DFT results

1. underdense amorphous InGaZnO4 of density 4.75 g/cm³, Zn atom (with a share of the trapped electrons; neighbours O at 2.00, 2.00 and 2.40 Å; nearest metal In at 2.61 Å; 3.88 Å from the defect) at interstitial H (charge -1; as a hydroxyl; nearest metals Zn at 2.3 Å, Ga at 2.3 Å, In at 2.6 Å, In at 2.8 Å and In at 2.8 Å): DFT-r2SCAN (remark: not checked against measurements; a learned potential made the glass; it may ionize in a larger cell; metals trap two of the electrons, and in HSE06 such forms are almost never as stable as charge +1; includes a lasting rearrangement of the glass; without the cell's charged background, about 0.2 eV higher per unit of positive charge; with the core hole its sign may differ) Zn 1s binding energy shift without final-state effects, relative to the Zn average in the defect-free film 0.66 eV, initial-state ΔBE(Zn 1s) vs. the same atom without the defect 0.54 eV
2. amorphous multicomponent oxide with In, Ga and Zn cations in a mole ratio of 1:1:2, Zn atom (bonded to 4 O; 3.47 Å from the defect) at interstitial H (charge -1; as H on metal; nearest metals Zn at 1.7 Å, In at 2.1 Å, Zn at 2.3 Å, Ga at 2.6 Å and In at 3.2 Å): DFT-r2SCAN (remark: not checked against measurements; a learned potential made the glass; usually not the lowest form at this charge; without the cell's charged background, about 0.2 eV higher per unit of positive charge; with the core hole its sign may differ) Zn 1s binding energy shift without final-state effects, relative to the Zn average in the defect-free film -0.57 eV, initial-state ΔBE(Zn 1s) vs. the same atom without the defect -0.05 eV
3. amorphous In-Ga-Zn oxide (In:Ga:Zn = 5:1:3), Zn atom (bonded to 5 O; 3.95 Å from the defect) at an O vacancy holding one H (charge -1; as H on metal; the missing O was bonded to 1 Ga and 2 Zn; nearest metals Zn at 2.0 Å, Zn at 2.0 Å, Ga at 2.1 Å, In at 2.6 Å and Ga at 3.3 Å): DFT-r2SCAN (remark: not checked against measurements; a learned potential made the glass; metals trap two of the electrons, and in HSE06 such forms are almost never as stable as charge +1; without the cell's charged background, about 0.2 eV higher per unit of positive charge; with the core hole its sign may differ) Zn 1s binding energy shift without final-state effects, relative to the Zn average in the defect-free film -0.07 eV, initial-state ΔBE(Zn 1s) vs. the same atom without the defect -0.03 eV
4. amorphous multicomponent oxide with In, Ga and Zn cations in a mole ratio of 1:3:6, Zn atom (bonded to 4 O; 3.60 Å from the defect) at interstitial H (charge -1; as H on metal; nearest metals Zn at 1.6 Å, Ga at 2.4 Å, Zn at 2.8 Å, Zn at 2.9 Å and Zn at 3.0 Å): DFT-r2SCAN (remark: not checked against measurements; a learned potential made the glass; usually not the lowest form at this charge; without the cell's charged background, about 0.2 eV higher per unit of positive charge; with the core hole its sign may differ) Zn 1s binding energy shift without final-state effects, relative to the Zn average in the defect-free film -0.12 eV, initial-state ΔBE(Zn 1s) vs. the same atom without the defect -0.04 eV
5. amorphous In-Zn-O with In:Zn = 1:3, Zn atom (bonded to 4 O; to 5 O without the defect; 3.64 Å from the defect) at interstitial H (charge -1; as a hydroxyl; nearest metals Zn at 2.3 Å, Zn at 2.4 Å, In at 2.7 Å, Zn at 2.7 Å and Zn at 2.8 Å): DFT-r2SCAN (remark: not checked against measurements; a learned potential made the glass; it may ionize in a larger cell; metals trap two of the electrons, and in HSE06 such forms are almost never as stable as charge +1; without the cell's charged background, about 0.2 eV higher per unit of positive charge; with the core hole its sign may differ) Zn 1s binding energy shift without final-state effects, relative to the Zn average in the defect-free film -0.08 eV, initial-state ΔBE(Zn 1s) vs. the same atom without the defect 0.00 eV
6. amorphous In-Ga-Zn oxide (In:Ga:Zn = 1:1:4), Zn atom (bonded to 4 O; 3.92 Å from the defect) at an O vacancy (charge 0; the missing O was bonded to 1 In and 3 Zn; nearest metals Zn at 1.5 Å, Zn at 1.7 Å, Zn at 1.8 Å, In at 2.3 Å and Zn at 3.3 Å): DFT-r2SCAN (remark: not checked against measurements; a learned potential made the glass; with the core hole its sign may differ) Zn 1s binding energy shift without final-state effects, relative to the Zn average in the defect-free film 0.15 eV, initial-state ΔBE(Zn 1s) vs. the same atom without the defect 0.12 eV
7. amorphous multicomponent oxide with In, Ga and Zn cations in a mole ratio of 1:3:2, Zn atom (bonded to 4 O; 3.85 Å from the defect) at an O vacancy (charge +2; the missing O was bonded to 1 In, 1 Ga and 2 Zn; nearest metals In at 2.4 Å, Zn at 2.5 Å, Zn at 2.8 Å, Ga at 3.0 Å and Ga at 3.3 Å): DFT-r2SCAN (remark: not checked against measurements; a learned potential made the glass; without the cell's charged background, about 0.2 eV higher per unit of positive charge; with the core hole its sign may differ) Zn 1s binding energy shift without final-state effects, relative to the Zn average in the defect-free film 0.22 eV, initial-state ΔBE(Zn 1s) vs. the same atom without the defect 0.08 eV
8. amorphous multicomponent oxide with In, Ga and Zn cations in a mole ratio of 5:1:6, Zn atom (bonded to 4 O; 2.51 Å from the defect) at interstitial H (charge +1; as a hydroxyl; nearest metals Zn at 2.5 Å, Zn at 2.6 Å, In at 2.6 Å, In at 2.6 Å and In at 2.8 Å): DFT-r2SCAN (remark: not checked against measurements; a learned potential made the glass; without the cell's charged background, about 0.2 eV higher per unit of positive charge; with the core hole its sign may differ) Zn 1s binding energy shift without final-state effects, relative to the Zn average in the defect-free film 0.04 eV, initial-state ΔBE(Zn 1s) vs. the same atom without the defect 0.19 eV
9. amorphous Ga-Zn-O with Ga:Zn = 1:2, Zn atom (bonded to 5 O; 3.68 Å from the defect) at interstitial H (charge +1; as a hydroxyl; nearest metals Ga at 2.4 Å, Zn at 2.5 Å, Zn at 2.5 Å, Zn at 2.6 Å and Zn at 2.8 Å): DFT-r2SCAN (remark: not checked against measurements; a learned potential made the glass; includes a lasting rearrangement of the glass; without the cell's charged background, about 0.2 eV higher per unit of positive charge; with the core hole its sign may differ) Zn 1s binding energy shift without final-state effects, relative to the Zn average in the defect-free film 0.14 eV, initial-state ΔBE(Zn 1s) vs. the same atom without the defect 0.15 eV
10. amorphous In-Zn oxide (In:Zn = 1:5), Zn atom (with a share of the trapped electrons; neighbours O at 2.01, 2.05 and 2.21 Å; nearest metal Zn at 2.68 Å; 2.54 Å from the defect) at interstitial H (charge -1; as a hydroxyl; nearest metals In at 2.3 Å, Zn at 2.4 Å, Zn at 2.5 Å, Zn at 2.5 Å and Zn at 2.6 Å): DFT-r2SCAN (remark: not checked against measurements; a learned potential made the glass; metals trap two of the electrons, and in HSE06 such forms are almost never as stable as charge +1; without the cell's charged background, about 0.2 eV higher per unit of positive charge; with the core hole its sign may differ) Zn 1s binding energy shift without final-state effects, relative to the Zn average in the defect-free film 1.14 eV, initial-state ΔBE(Zn 1s) vs. the same atom without the defect 0.19 eV
11. amorphous multicomponent oxide with In, Ga and Zn cations in a mole ratio of 3:1:2, Zn atom (bonded to 4 O; 2.30 Å from the defect) at interstitial H (charge -1; as a hydroxyl; nearest metals Zn at 2.3 Å, Zn at 2.5 Å, In at 2.8 Å, In at 2.8 Å and Zn at 2.9 Å): DFT-r2SCAN (remark: not checked against measurements; a learned potential made the glass; it may ionize in a larger cell; metals trap two of the electrons, and in HSE06 such forms are almost never as stable as charge +1; without the cell's charged background, about 0.2 eV higher per unit of positive charge; with the core hole its sign may differ) Zn 1s binding energy shift without final-state effects, relative to the Zn average in the defect-free film 0.26 eV, initial-state ΔBE(Zn 1s) vs. the same atom without the defect 0.14 eV
12. amorphous multicomponent oxide with In, Ga and Zn cations in a mole ratio of 4:2:3, Zn atom (bonded to 4 O; 3.39 Å from the defect) at an O vacancy holding one H (charge -1; as H on metal; the missing O was bonded to 1 In, 1 Ga and 1 Zn; nearest metals Zn at 1.8 Å, In at 1.8 Å, In at 2.8 Å, In at 2.9 Å and Ga at 3.1 Å): DFT-r2SCAN (remark: not checked against measurements; a learned potential made the glass; metals trap two of the electrons, and in HSE06 such forms are almost never as stable as charge +1; without the cell's charged background, about 0.2 eV higher per unit of positive charge; with the core hole its sign may differ) Zn 1s binding energy shift without final-state effects, relative to the Zn average in the defect-free film -0.18 eV, initial-state ΔBE(Zn 1s) vs. the same atom without the defect -0.13 eV